Simulation summary

In2PSb, (110) surface slab, about 9 Å thick, with N for the outermost P | HISS | theoretical E_gap: 1.23 eV
orthorhombic RuGa2 (space group Fddd) | DFT-HSE06 | theoretical E_gap: 0.62 eV; vs measured: band gap = 0.42 eV
monoclinic InGa2PSb2(010) surface (space group Cm), 8.5 Å film | DFT-HSE06 | theoretical E_gap: 1.47 eV
antifluorite Mg2C(111) surface, 15.7 Å film | DFT-HSE06 | theoretical E_gap: 1.45 eV
tetragonal Zr4In2N (space group I4_1/amd) | DFT (LDA) | theoretical E_gap: 0.00 eV
orthorhombic Cs2InBr2Cl3 (space group Fmm2) | PBE0 (remark: doubtful: it relaxed to a cell whose proportions differ from the given one's by over 8%) | theoretical E_gap: 5.40 eV
InSn3 (space group P63/mmc) | WC | theoretical E_gap: 0.00 eV
hexagonal SrPdTe (space group P-6m2) | DFT-HSE06 (remark: doubtful) | theoretical E_gap: 0.33 eV
Nb4V2C3, (10-10) surface slab, about 9 Å thick ({11-20} on the underlying hexagonal axes), with W for the outermost Nb | DFT-HSE06 | theoretical E_gap: 0.00 eV
monoclinic SrPb3Cu2O6 (space group C2) | vdW-DF-cx (remark: doubtful: the cells may be in different spin or electronic states, so their differences needn't come from the stated change) | theoretical E_gap: 0.00 eV
hexagonal BaRh2In(10-10) surface (space group P6_3/mmc), 12.0 Å film | HISS | theoretical E_gap: 0.00 eV
orthorhombic Rh3Ni2Pt2 (space group Cmcm) | DFT (LDA) | theoretical E_gap: 0.00 eV
orthorhombic BaAu2P4(100) surface (space group Fddd), 6.5 Å film | DFT-r2SCAN | theoretical E_gap: 0.00 eV
orthorhombic Rb2TlBr3 (space group Immm) | DFT-HSE06 | theoretical E_gap: 4.63 eV
TiNbCN (space group I41md) | DFT-r2SCAN | theoretical E_gap: 0.00 eV
rhombohedral Al2B4N5P (space group R3), ultrathin sheet, 1 layer | DFT-r2SCAN | theoretical E_gap: 2.17 eV
Cu2ZnCl4 (space group I-42m), (101) surface, 14.2 Å film | DFT-r2SCAN | theoretical E_gap: 2.01 eV
trigonal PbZnTe2 (space group P3m1), ultrathin sheet, 1 layer | evGW0@r2SCAN | theoretical E_gap: 2.63 eV
Ti2FeIn (space group P-1) | DFT-PBEsol | theoretical E_gap: 0.00 eV
tetragonal CoAg2Cu2 (space group I4/mmm) | GAM | theoretical E_gap: 0.00 eV
monoclinic K2MgZrS4 (space group P2/m) | DFT-HSE06 | theoretical E_gap: 2.14 eV
Rh4Bi3PS4 (space group R3) | SCAN+rVV10 | theoretical E_gap: 0.68 eV
rhombohedral CaHgBr2(11-20) surface (space group R-3m), 6.2 Å film | HSE12s+SOC | theoretical E_gap: 3.44 eV
Rh5AgIn4 (space group P4/mmm) | HSE12s | theoretical E_gap: 0.00 eV
SrAu3Sn2 (space group C2/m), (001) surface, 13.2 Å film | HISS | theoretical E_gap: 0.00 eV
monoclinic Ba2Ca3Ag2(001) surface (space group C2/m), 8.8 Å film | DFT-HSE06 | theoretical E_gap: 0.00 eV
tetragonal Sc3Ru2Cu(110) surface (space group P4/mmm), 4.5 Å film | DFT-HSE06 | theoretical E_gap: 0.00 eV
hexagonal La3IrSn3Ge2(10-10) surface (space group P-62m), 13.2 Å film | BLYP | theoretical E_gap: 0.00 eV
monoclinic ZrTiSe4 (space group C2/m) | HSE06+D3(BJ) | theoretical E_gap: 0.42 eV
hexagonal Cs2AgAuTe2 (space group P-6m2) | DFT-r2SCAN | theoretical E_gap: 0.00 eV
trigonal ScGaAl2O6 (space group P-3m1) | GLLB-SC | theoretical E_gap: 5.86 eV
triclinic CoIr3Sb4P4 (space group P1) | DFT-PBEsol | theoretical E_gap: 0.50 eV